Simulation summary

compound; space group; case; functional; remark; result
AuAg5; P4/mmm; (101) surface, 11.2 Å film; r2SCAN; doubtful; D(E) averaged from about 0.2 eV below to about 0.2 eV above EF 0.248 states/eV per atom
Fe2Ir; Cmcm; (001) surface, 6.0-Å-thick slab; PBEsol; "not the ground state; doubtful"; "D(E) averaged from about 0.2 eV below to about 0.2 eV above EF 1.267 states/eV per atom; spin polarisation of the electronic states near the Fermi level -10.40 %; max. atomic spin moment ms 2.597 Bohr magnetons"
Zr4PtSi; P4/mcc; (101) surface, 4.2-Å-thick slab; PBEsol; -; D(E) averaged from about 0.2 eV below to about 0.2 eV above EF 1.236 states/eV per atom
EuNiSi2; Cmcm; -; PBEsol; not the ground state; "D(E) averaged from about 0.2 eV below to about 0.2 eV above EF 1.486 states/eV per atom; spin polarisation of the electronic states near the Fermi level 72.11 %; max. atomic spin moment ms 6.582 Bohr magnetons"
Ir2Si; Pnma; (100) surface, 7.9 Å film; PBEsol; -; D(E) averaged from about 0.2 eV below to about 0.2 eV above EF 0.802 states/eV per atom
CoAl5; P-3m1; (10-10) surface, 7.3-Å-thick slab; r2SCAN; -; "D(E) averaged from about 0.2 eV below to about 0.2 eV above EF 0.470 states/eV per atom; max. atomic spin moment ms 1.561 Bohr magnetons"
HfAuIn; P-6m2; (11-20) surface, 4.7-Å-thick slab; PBEsol; doubtful; D(E) averaged from about 0.2 eV below to about 0.2 eV above EF 1.057 states/eV per atom
Ag7Cu2; P-1; (100) surface, 9.6 Å film; HSE06; doubtful: a label or description may not fit the structure that was computed; D(E) averaged from about 0.2 eV below to about 0.2 eV above EF 0.289 states/eV per atom
Y6Bi5Te; C2/m; (010) surface, 19.8 Å film; r2SCAN; -; D(E) averaged from about 0.2 eV below to about 0.2 eV above EF 0.311 states/eV per atom
NbSn2; I4/mmm; -; HSE06; -; "D(E) averaged from about 0.2 eV below to about 0.2 eV above EF 0.310 states/eV per atom; Fermi velocity averaged over the Fermi surface 7.316 10⁵ m/s"
Ba2PdAu6Si; R-3m; (11-20) surface, 9.9 Å film; PBEsol; -; D(E) averaged from about 0.2 eV below to about 0.2 eV above EF 0.276 states/eV per atom
Ag5Al2; R-3m; (10-11) surface, 5.0-Å-thick slab; PBEsol; doubtful: the cells may differ in a second way, such as a distortion that only some of them made, so their differences needn't come from the stated change; D(E) averaged from about 0.2 eV below to about 0.2 eV above EF 0.344 states/eV per atom